Computed values

tetragonal Ti₂Os₄AlSb(103) slab (P4/mmm)
functional: DFT (r2SCAN)
surface energy: 2.84 J m-2

tetragonal Hg₂GeTe₄(102) slab (I-4)
functional: r²SCAN+rVV10
surface energy: 0.43 J m-2

Pt3Sb (Pm-3m), (221) surface
functional: DFT (r2SCAN)
remark: perhaps lowered by a distortion
surface energy: 0.58 J m-2

triclinic AgBi₄ReO₁₀(011) slab (P-1)
functional: DFT (r2SCAN)
surface energy: 0.32 J m-2

Pt6CuPb (Fm-3m), (111) surface
functional: r²SCAN+rVV10
surface energy: 1.62 J m-2

La5Al3Ti3O18 (P-1), (011) surface
functional: DFT (r2SCAN)
surface energy: 1.25 J m-2

orthorhombic Zr₃Ga(001) slab (Pmma)
functional: DFT (r2SCAN)
surface energy: 1.40 J m-2

rhombohedral Eu₃Sc₄O₉(01-12) slab (R3)
functional: DFT (r2SCAN)
surface energy: 1.06 J m-2

orthorhombic ordered Mg₀.₅Zn₀.₅As₂(131) slab (F222)
functional: DFT (r2SCAN)
remark: may be polar
surface energy: 0.63 J m-2

cubic Ti₄As₃(611) slab (I-43d)
functional: DFT (r2SCAN)
surface energy: 1.35 J m-2

tetragonal Cs₃ZnCl₅(101) slab (I4/mcm)
functional: DFT (r2SCAN)
surface energy: 0.19 J m-2

triclinic Y₇MoSi₈O₂₈(1-10) slab (P1)
functional: DFT (r2SCAN)
surface energy: 1.22 J m-2

SmCoGe2 (Cmcm), (010) surface
functional: DFT (r2SCAN)
surface energy: 1.06 J m-2

orthorhombic SrCu₆In₆(110) slab (Immm)
functional: DFT (r2SCAN)
surface energy: 0.83 J m-2

Ba3Si4Te (Pnma), (001) surface
functional: DFT (r2SCAN)
surface energy: 0.42 J m-2

LiSr3AlSb2Se2 (R3m), (10-17) surface
functional: r²SCAN+rVV10
surface energy: 0.50 J m-2

Li2MgGa4Te8 (P1), (011) surface
functional: DFT (r2SCAN)
surface energy: 0.36 J m-2

perovskite YTiO3 (Pnma), (120) surface
functional: DFT (r2SCAN)
remark: may be polar
surface energy: 1.53 J m-2

orthorhombic Ca₃O(CO₄) (Pnma), (111) slab
functional: DFT (r2SCAN)
surface energy: 0.95 J m-2

Nb2N3 (P42/nmc), (112) surface
functional: DFT (r2SCAN)
surface energy: 1.75 J m-2

La2RuVO6 (P21/c), (112) surface
functional: DFT (r2SCAN)
surface energy: 1.30 J m-2

rhombohedral Th₂C(10-17) slab (R-3m)
functional: r²SCAN+rVV10
surface energy: 1.22 J m-2

monoclinic Cu₂BeSiTe₄(210) slab (Pc)
functional: DFT (r2SCAN)
surface energy: 0.40 J m-2

hexagonal BaCuSi(10-13) slab (P6₃/mmc), alternative slab cut
functional: DFT (r2SCAN)
surface energy: 0.80 J m-2

orthorhombic SrCuScS₃(011) slab (Cmcm)
functional: DFT (r2SCAN)
surface energy: 0.57 J m-2

Sc3WRu4 (R-3m), (11-26) surface
functional: DFT (r2SCAN)
surface energy: 2.61 J m-2

Sc6RuTe2 (P-62m), (21-30) surface
functional: r²SCAN+rVV10
surface energy: 1.14 J m-2

cubic Mn₂Pd₆B(311) slab (Fm-3m)
functional: DFT (r2SCAN)
surface energy: 1.75 J m-2

C49 TiSi2 (Cmcm), (111) surface
functional: DFT (r2SCAN)
surface energy: 1.69 J m-2

orthorhombic BiAsO₃(021) slab (Pna2₁)
functional: DFT (r2SCAN)
remark: may be polar
surface energy: 0.40 J m-2

trigonal La₄Ir₉B₂(10-16) slab (P-3m1)
functional: r²SCAN+rVV10
surface energy: 2.15 J m-2

monoclinic Ir₂Ga(111) slab (P2/m)
functional: DFT (r2SCAN)
surface energy: 1.84 J m-2